Al4Pt3IrY2 in P-4m2 was studied in r2SCAN, where its lattice constant a equals 4.181 angstrom and its unit-cell parameter c equals 10.35 angstrom.
Sb substituting for Sn (site 4 of 4) in Ag9Cu3Sn4 in Pm (1 in 8) was studied in WC (remark: doubtful: it includes the strain energy of another functional's geometry), where its energy of substitution equals 0.3 eV.
A neutral nickel vacancy in Ni2W3N in P4132 (periodic cell with 24 atoms) was studied in PBEsol, where its density of states within about 0.4 eV of the Fermi energy equals 0.591 states/eV per atom.
Al2FeTi in F-43m was studied in HSE06, where its volume equals 13 A^3/atom.
Within r²SCAN+rVV10, the (10-11) surface of AlP3 in R-3m (10.2 Å film) is found to have a surface energy per unit area of 0.7 J m⁻².
A thallium substitutional on indium (next to 12 In) in AlIn7 in Fm-3m (1 out of 28) was studied in HSE06 (remark: doubtful), where its density of states within about 0.4 eV of the Fermi energy equals 0.539 states/eV per atom.
Within r²SCAN+rVV10, a neutral potassium vacancy in potassium tantalum oxide in C2/m (30-site supercell, all Δμ = 0 relative to the elemental phases) is found to have a defect formation energy of 4.7 eV.
a (11-20)-oriented Al2CuTi surface in R-3m (film thickness 7.1 Å) was studied in r²SCAN+D3(BJ), where its calculated VBM–CBM gap equals 0.0 eV.
a (100)-oriented GaCu2BaS4 surface in I-42m (film thickness 15.8 Å) was studied in PBEsol (remark: doubtful: the cell's symmetry or starting geometry may have kept it from a lower structure), where its WF equals 5.2 eV.
a (100)-oriented Ac2SrS2H4 surface in I4/mmm (film thickness 8.3 Å) was studied in HSE06, where its ionization potential (IP) equals 4.6 eV.
Within LDA, a cobalt substitutional on nickel in GaNi2Sc3 in P4/mmm (1 out of 8) (remark: doubtful: it includes the strain energy of another functional's geometry) is found to have an energy of substitution of 0.2 eV.
Pb substituting for Ir in Mo3Ir in Pm-3n (25% Pb) was studied in PBEsol+DMFT, where its max. long-lived d moment (PM state) equals 0.088 Bohr magnetons and its highest instantaneous on-site magnetic moment of the d electrons equals 1.774 Bohr magnetons.